DFT results

| Crystal | Symmetry | System | Theory | Remark | Result |
|---|---|---|---|---|---|
| GeSiCSn | I2_12_12_1 | +1% uniaxial strain along [010] | GGA-PBEsol | - | total energy per atom referenced to zero strain 0.742 meV per atom; axial stress under uniaxial loading (tensile positive) 1.391 GPa |
| Ga4Al3P3Sb4 | R3m | -0.8% biaxial strain in the (0001) plane | r²SCAN | - | total energy per atom referenced to zero strain 1.510 meV per atom; mean in-plane stress (negative in compression) -1.165 GPa |
| Ba4AsS3 | Pm-3m | +3.6% biaxial strain in the (111) plane, other dimensions held | PET-MAD-S 1.6 (machine-learned potential) | - | total energy per atom referenced to zero strain 24.35 meV per atom; mean in-plane stress (negative in compression) 2.991 GPa |
| ZnSbAs | P3m1 | -3% biaxial strain in the (0001) plane | PET-OMAD-S (machine-learned potential) | - | total energy per atom referenced to zero strain 10.91 meV per atom; mean in-plane stress (negative in compression) -2.783 GPa |
| Hf4ZrTiS2Se10 | P1 | +3% biaxial strain in the (001) plane, other dimensions held | r2SCAN+D3(BJ) | - | total energy per atom referenced to zero strain 11.84 meV per atom; mean in-plane stress (negative in compression) 2.512 GPa |
| SrHg2InBi | C2/m | +1% biaxial strain in the (010) plane | vdW-DF | - | total energy per atom referenced to zero strain 0.949 meV per atom; mean in-plane stress (negative in compression) 0.366 GPa |
| Cd4HgZnTe6 | P3m1 | +3% uniaxial strain along [0001] | Stillinger-Weber (force field) | - | total energy per atom referenced to zero strain 5.161 meV per atom; axial stress under uniaxial loading (tensile positive) 1.700 GPa |
| Pt2Ag5Au5 | Pmmm | +2% uniaxial strain along [010] | MACE-MPA-0 (machine-learned potential) | - | total energy per atom referenced to zero strain 1.298 meV per atom; axial stress under uniaxial loading (tensile positive) 1.226 GPa |
| SnPbSeTe | P4/nmm | -1.5% biaxial strain in the (001) plane | r2SCAN+rVV10 | doubtful | total energy per atom referenced to zero strain 6.309 meV per atom |
| Cs2NaCoC6N6 | Fm-3m | +2.4% biaxial strain in the (001) plane | r²SCAN | - | total energy per atom referenced to zero strain 3.554 meV per atom; mean in-plane stress (negative in compression) 1.282 GPa |
| Mn3CoGa4 | P4/mmm | -1% biaxial strain in the (110) plane | PET-OMat-S (machine-learned potential) | - | total energy per atom referenced to zero strain 1.480 meV per atom; mean in-plane stress (negative in compression) -1.765 GPa |
| In8AlGaAs10 | Cm | -2% uniaxial strain along [010] | r²SCAN | - | total energy per atom referenced to zero strain 3.060 meV per atom; axial stress under uniaxial loading (tensile positive) -1.795 GPa |
| Ba2ScNbO6 | Amm2 | -3% biaxial strain in the (010) plane | GGA-PBEsol | - | total energy per atom referenced to zero strain 25.49 meV per atom; mean in-plane stress (negative in compression) -10.04 GPa |
| Al3BNP3 | Cm | +1% biaxial strain in the (010) plane | GGA-PBEsol | - | total energy per atom referenced to zero strain 2.163 meV per atom; mean in-plane stress (negative in compression) 2.310 GPa |
| L21-TiNi2Al | - | -1.6% biaxial strain in the (001) plane | MACE-MPA-0 (machine-learned potential) | - | total energy per atom referenced to zero strain 2.244 meV per atom; mean in-plane stress (negative in compression) -1.657 GPa |
| moganite (SiO2) | C2/c | -1.5% uniaxial strain along [100] | SevenNet-0 (machine-learned potential) | - | total energy per atom referenced to zero strain 0.599 meV per atom; axial stress under uniaxial loading (tensile positive) -0.968 GPa |
| ordered Sn0.8Ge0.2Te | I4/mmm | -1.5% uniaxial strain along [001] | GGA-PBEsol | - | total energy per atom referenced to zero strain 3.190 meV per atom; axial stress under uniaxial loading (tensile positive) -2.267 GPa |
| Y2ScAlO6 | R-3 | -0.8% uniaxial strain along [0001] | GGA-PBEsol | - | total energy per atom referenced to zero strain 0.608 meV per atom; axial stress under uniaxial loading (tensile positive) -1.872 GPa |
| Sr2Pt3AuGa4 | P-4m2 | +2% biaxial strain in the (001) plane, other dimensions held | MACE-MPA-0 (machine-learned potential) | - | total energy per atom referenced to zero strain 7.609 meV per atom; mean in-plane stress (negative in compression) 2.826 GPa |
| Ta2Au3 | I4/mmm | +2% uniaxial strain along [100], other dimensions held | PET-OMAD-S (machine-learned potential) | - | total energy per atom referenced to zero strain 4.958 meV per atom; axial stress under uniaxial loading (tensile positive) 4.711 GPa |
| ordered In0.8Al0.2As | Cm | -0.75% biaxial strain in the (100) plane | GGA-PBEsol | - | total energy per atom referenced to zero strain 1.061 meV per atom; mean in-plane stress (negative in compression) -0.830 GPa |
| CdGa4Sb4S | R3m | +2.4% uniaxial strain along [11-20], other dimensions held | GGA-PBEsol | - | total energy per atom referenced to zero strain 4.226 meV per atom; axial stress under uniaxial loading (tensile positive) 2.154 GPa |
| SrZrO3 | Pnma | +2% biaxial strain in the (100) plane | r²SCAN | - | total energy per atom referenced to zero strain 10.04 meV per atom; mean in-plane stress (negative in compression) 5.607 GPa |
| CsInI3 | R-3 | -0.75% biaxial strain in the (0001) plane | r²SCAN | - | total energy per atom referenced to zero strain 0.440 meV per atom; mean in-plane stress (negative in compression) -0.198 GPa |
| Mg2ZnHgSe4 | Cm | -2% uniaxial strain along [100] | MACE-MPA-0 (machine-learned potential) | - | total energy per atom referenced to zero strain 2.128 meV per atom; axial stress under uniaxial loading (tensile positive) -1.243 GPa |
| Ti2Ta5 | R-3m | -1% uniaxial strain along [11-20] | PET-MAD-S 1.6 (machine-learned potential) | - | total energy per atom referenced to zero strain 0.214 meV per atom; axial stress under uniaxial loading (tensile positive) -0.484 GPa |
| chalcopyrite copper indium selenide | I-42d | +3.6% shear strain between [001] and [100] | PET-OMAD-S (machine-learned potential) | - | total energy per atom referenced to zero strain 2.988 meV per atom; stress in shear 1.087 GPa |
| Fe7Ni2 | P-3m1 | +3.6% biaxial strain in the (0001) plane | rVV10 | - | total energy per atom referenced to zero strain 34.35 meV per atom; mean in-plane stress (negative in compression) 12.22 GPa |
| InGa5P2As4 | Pm | +2.4% biaxial strain in the (001) plane | GGA-PBEsol | - | total energy per atom referenced to zero strain 12.18 meV per atom; mean in-plane stress (negative in compression) 3.436 GPa |
| Co2PdFe4 | I4mm | -0.8% biaxial strain in the (110) plane | EAM (force field) | - | total energy per atom referenced to zero strain 1.629 meV per atom; mean in-plane stress (negative in compression) -2.802 GPa |
| NaSbS2 | C2/m | -1.5% biaxial strain in the (001) plane | r²SCAN | doubtful | total energy per atom referenced to zero strain 3.305 meV per atom |
| Y7Ni2TeSe | Imm2 | -1% uniaxial strain along [001] | HSE | - | total energy per atom referenced to zero strain 0.531 meV per atom; axial stress under uniaxial loading (tensile positive) -0.705 GPa |